Simulation summary

At the PBEsol level, CsBiF4 in R-3m shows a maximum zone-centre vibrational frequency of the computational cell of 421.1 cm⁻¹.
At the revPBE level, a sheet of AlB₃N₄ shows a maximum zone-centre vibrational frequency of the computational cell of 1274 cm⁻¹.
According to PET-OMAD-S (machine-learned potential), HfTi₂Ta₂NbN₆ in Pmm2 has a maximum zone-centre vibrational frequency of the computational cell of 632.0 cm⁻¹.
At the PBEsol level, cubic lead titanate shows a maximum zone-centre vibrational frequency of the computational cell of 797.7 cm⁻¹.
According to PBEsol, AlIn₂GaTe₄ in I222 has a maximum zone-centre vibrational frequency of the computational cell of 197.6 cm⁻¹.
According to MACE-MPA-0 (machine-learned potential), LaY2TaO7 in Cmcm has a maximum zone-centre vibrational frequency of the computational cell of 855.6 cm⁻¹.
At the r2SCAN+rVV10 level, HfZrSi2SeS in P4mm shows a maximum zone-centre vibrational frequency of the computational cell of 413.1 cm⁻¹.
According to MACE-MPA-0 (machine-learned potential), K₃Ag₆Nb₂PS₁₂ in I222 has a maximum zone-centre vibrational frequency of the computational cell of 469.1 cm⁻¹ and an E_mix (ref. KAg₂PS₄ and KAg₂NbS₄, both I4̄2m) of 0.481 meV/atom.
At the PET-MAD-S 1.6 (machine-learned potential) level, InAl₂As₃ in I4̄m2 shows a maximum zone-centre vibrational frequency of the computational cell of 376.6 cm⁻¹.
According to PBEsol, B1 scandium arsenide has a maximum zone-centre vibrational frequency of the computational cell of 252.5 cm⁻¹.
At the PBEsol level, a sheet of ZrTi₂Se₆ shows a maximum zone-centre vibrational frequency of the computational cell of 279.3 cm⁻¹.
According to r²SCAN, CsRbKCrF₆ in F4̄3m has a maximum zone-centre vibrational frequency of the computational cell of 548.7 cm⁻¹ and a maximum spin magnetic moment on a single atom of 2.847 Bohr magnetons.